Calculated properties

compound; symmetry; case; functional; remark; result
Zr substituting for Hf at the (011) twin boundary in monoclinic HfO2; -; substituting on the most compressed Hf site, charge 0, one solute atom per 1.13 nm²; DFT-r2SCAN; not checked against measurements; segregation energy from a substitutional site in bulk HfO2 (negative if bound) 0.00 eV
the gas-phase reaction HfCp2Cl2 + SiH3OSiOSiH3 → Hf(SiCl(OSiH3)2)Cp2Cl; -; "second reactant: a molecular model of a twofold Si, which is a silylene; surface modeled: silica"; ωB97M-V//ωB97X-D3(BJ); not checked against measurements; "Gibbs energy of reaction at 200 °C and 1 bar -8.5 kJ/mol; Gibbs energy of reaction at 300 °C and 1 bar 12.2 kJ/mol; Gibbs energy of reaction at 400 °C and 1 bar 32.8 kJ/mol"
trichromium silicide (Cr3Si); Pm-3n; random substitution of chromium by silicon, Mott two-current model, 6.2 in every 100 lattice sites, equivalent to 8% of Cr sites, spins initialized ferromagnetically, lattice vibrations neglected, direction-averaged; PBEsol + Kubo-Greenwood; spin mixing could raise it; "residual resistivity 74.3 μΩ cm; residual resistivity per defect concentration 12 μΩ cm per % of sites"
Mg3CdTe4; P-43m; rhodium at the magnesium position, ordered phase of the alloy, optimal growth conditions for incorporation, chemical potentials of -0.04 eV (Rh) and -1.28 eV (Mg) relative to their elemental references; r2SCAN+rVV10 with HSE06 band edges; not checked against measurements; "formation energy with Fermi level at valence band top (charge +2) 1.24 eV; formation energy with Fermi level at valence band top (charge +1) 1.42 eV; formation energy with Fermi level at valence band top (charge 0) 2.04 eV; formation energy with Fermi level at valence band top (charge -1) 3.94 eV; formation energy with Fermi level at valence band top (charge -2) 7.08 eV; formation energy with Fermi level in mid gap 2.04 eV"